Simulation summary

PBE predicts that neutral antisite Zn on the Ge sublattice in chalcopyrite ZnGeP2 (32-atom cell, from the pure elements) has an E_f of 1.02 eV.
PBE+D3(BJ) gives a neutral missing Se atom (site 3 of 3) in ordered W0.5Mo0.5S0.5Se1.5 (space group P3m1) (24-atom cell, from the pure elements) an E_f of 3.12 eV.
MACE-MPA-0+D3(BJ) (machine-learned potential) gives a neutral missing S atom (site 3 of 3) in ordered BiSbS1.5Te1.5 (space group Cm) (30-atom cell, from the pure elements) an E_f of 1.73 eV.
LAK gives neutral antisite N on the C sublattice in Ti4CN3 (space group P4/mmm) (32-atom cell, from the pure elements) (remark: doubtful: it includes the strain energy of another functional's geometry) an E_f of -1.75 eV.
PBEsol predicts that a neutral missing Ac atom in AcH2 (space group Fm-3m) (48-atom cell, H-rich) has an E_f of 1.48 eV.
LDA gives a neutral P vacancy (site 4 of 5) in Ga2Al3P5 (space group Cm) (30-atom cell, from the pure elements) (remark: doubtful: it includes the strain energy of another functional's geometry) an E_f of 4.19 eV.
PET-OMAD-S (machine-learned potential) predicts that neutral antisite C on the Si sublattice (next to 1 C) in Si7C (space group P-43m) (32-atom cell, Si-rich) has an E_f of 0.64 eV.
PBEsol predicts that a neutral Al vacancy in alpha-AlF3 (space group R-3c) (32-atom cell, F-rich) has an E_f of 3.85 eV.
r²SCAN predicts that the neutral N interstitial in HfTa2Si6 (space group C222) (36-atom cell, from the pure elements) has an E_f of 0.79 eV.
MACE-MPA-0 (machine-learned potential) predicts that a neutral missing Al atom in ordered Ga0.75Al0.25P0.75As0.25 (space group P3m1) (32-atom cell, from the pure elements) has an E_f of 3.78 eV.
PW91 predicts that neutral antisite Sn on the C sublattice (site 5 of 5) in ordered Sn0.2Si0.8C (space group P3m1) (30-atom cell, from the pure elements) (remark: doubtful: it includes the strain energy of another functional's geometry) has an E_f of 6.58 eV.
vdW-DF-cx predicts that the neutral H interstitial in TaMo3S8 (space group P-6m2) (36-atom cell, from the pure elements) (remark: doubtful: it includes the strain energy of another functional's geometry) has an E_f of 1.24 eV.
PBE gives neutral antisite Si on the S sublattice in ordered Ge0.5Si0.5S2 (space group I-4) (30-atom cell, from the pure elements) an E_f of 2.74 eV.
PBEsol gives a neutral Te vacancy in rock-salt PbTe (space group Fm-3m) (32-atom cell, Te-rich) an E_f of 2.04 eV.
PET-OMAD-S (machine-learned potential) gives a neutral missing La atom (site 7 of 7) in La7RuPdTe2 (space group Cm) (33-atom cell, from the pure elements) an E_f of 1.46 eV.
MACE-MPA-0+D3(BJ) (machine-learned potential) predicts that a neutral missing Na atom (next to 4 Br and 2 Cl) in Na3Cl2Br (space group I4/mmm) (30-atom cell, from the pure elements) has an E_f of 3.88 eV.